formula; case; theory; remark; result
polar orthorhombic (Pca21) ZrO2 with Mg on 6.25% of the cation sites and compensating vacancies on 3.12% of the O sites; (111) film at 0% biaxial strain, one quasi-random Zr30Mg2O62 cell; r²SCAN; not checked against measurements; "a 5.250 Å; lattice parameter b 5.057 Å; c-axis length 5.115 Å"
the reaction AlF* → Al* + F* on Al-terminated γ-TiAl(110); -; r2SCAN+rVV10//rev-vdW-DF2; "this method puts whole depositions too far uphill; the slab's lower magnetic state isn't used"; energy change of the surface reaction, each species adsorbed on its own 0.96 eV
α-Ge; Na_{i} center, charge +1, no free-carrier scattering, 1e20 defects/cm³; r2SCAN + T-matrix and Boltzmann transport; this method missed its lab check on dopants that give free carriers; κ_lat at 300 K with defect-induced IFC changes alone (defect mass set to zero) 47.7 W m⁻¹ K⁻¹
CH2CHCH2* + O* → CH2CCH2* + OH* step on the (111) surface of Cu; -; r2SCAN+rVV10//rev-vdW-DF2; not checked against measurements; energy change of the surface reaction, each species adsorbed on its own 0.32 eV
WCl6 adsorbed on bare Ru(0001); coverage 0.99 per nm², reacted: split into WCl4 (on Ru) and 2 × Cl (on Ru), 2 W-Cl bonds opened; r2SCAN+rVV10; "this method missed its lab check; other products may be lower"; energy change on reactive adsorption of the gas-phase molecule (negative if exothermic) -7.31 eV
Ir(CH2CCH2)(CO)3* on Ir(111); -; rev-vdW-DF2; "this method missed its lab check; some starts fell apart, so it may be short-lived"; reaction energy to form it from solid iridium and gaseous CH4, H2O and H2 6.02 eV
N on O's site in amorphous InGaZnO4; at an O site originally bonded to Ga at 1.83 Å, Zn at 1.93 Å, Zn at 1.96 Å; HSE06 (relaxed in HSE06); "a learned potential made the glass; not checked against measurements, and a related check on crystals missed; one site in one model"; "(0/-) CTL below the CBM 0.68 eV; (0/-) CTL above the VBM 1.95 eV"
O interstitial in amorphous In-Ga-O (In:Ga = 2:1); at a site where it rests at charge 0 as a peroxide ion, with O bonded to Ga at 2.02 Å, Ga at 2.02 Å, In at 2.30 Å, and O bonded to In at 2.20 Å, In at 2.21 Å; HISS; "a learned potential made the glass; not checked against measurements, and a related check on crystals missed; a single hole may be bound too weakly; one site in one model"; "(0/-) CTL below the CBM 0.60 eV; (-/2-) CTL below the CBM 1.71 eV; (0/-) CTL above the VBM 2.77 eV; (-/2-) CTL above the VBM 1.66 eV"
aqueous cleavage of the Sc-N bond of Sc(OH)2(H2O)-NHSc(OH)2(H2O) (a cluster model of ScN) by H2O2 (keeping its O-O bond); 3 further explicit waters, etchant at 1 mol/L, a path on which the metal first binds the new group; ωB97M-V/C-PCM//B3LYP-D4; "this method missed its lab check; includes the metal's uptake of water; the metal may hold too few waters; forms with a further bridge, which can be much lower, were left out"; ΔG_PC relative to isolated reactants (T = 25 °C) -114.6 kJ/mol
midpoint of the 1/6[11-2](111) slip path in a random fcc Cu0.917In0.083 alloy; without segregation; r²SCAN; not checked against measurements; generalised stacking fault energy 128 mJ/m²
thermal-mode ALD Mo on Mo(110) (precursor: MoI4, co-reactant: Si2H6); doses: 10 Pa for 2 s then 100 Pa for 10 s, with 5 s purges; a mean-field microkinetic model on RPBE//rev-vdW-DF2 (worse than guessing on published processes); this model missed its lab check; "bottom of the ALD process temperature window, scan of 50–400 °C 175 °C; ALD window upper limit (scan range 50–400 °C) 225 °C"
V_O near the a-SiO2/a-InGaZnO4 interface; 2.2 Å into the amorphous InGaZnO4 from interface 1; HSE; "one site in one model; the glass itself may hold the carrier; a lower structure may be missing; this method missed its lab check"; E_t − E_v (+2/0), a-InGaZnO4 2.57 eV